First-principles data

When Ni2In-type CaH₂ (initial space group P63/mmc) is calculated with r2SCAN meta-GGA, the computed band-gap energy is 1.13 eV.